Simulation summary

Li2PdSn [F-43m], (110) surface by r²SCAN => surface energy σ 0.88 J m-2
Hf2IrCuGe2 [I-42d], wavelength: 193 by HSE06 with independent particles, at long wavelengths => HSE06 independent-particle refractive index in the long-wavelength limit 4.06, static birefringence Δn (HSE06, IPA) 0.006
Li4Be3B3 [Im-3m], (411) surface by r²SCAN (remark: perhaps lowered by a distortion) => surface energy σ 0.62 J m-2
ReRuOsB6 [P-3m1] by r²SCAN => incompressibility 338 GPa